DFT (PBEsol) gives a neutral vacant Sn site (Va_{Sn}) (site 2 of 2) in EuSn3 [P4/mmm, no. 123] (supercell size: 32 atoms, chemical potential limit: Eu-rich) a formation energy of 0.40 eV.
HSE06 hybrid DFT predicts that a Cu dopant on a Mg site (Cu_{Mg}) (next to 2 As and 3 Br) in Mg4AsBr3Cl2 [P-62m, no. 189] (with 12.5% copper) (remark: doubtful) has a calculated widest gap near the Fermi level of 1.245 eV and a net spin moment of the cell of 1 μB.
PBE+D3 predicts that GeP [C2/m, no. 12] (remark: doubtful) has a mean electron effective mass of 0.24 m_e.
DFT (PBE) predicts that LaRu3B2 [P6/mmm, no. 191] has a density of states within about 0.4 eV of the Fermi level of 0.729 states/eV per atom.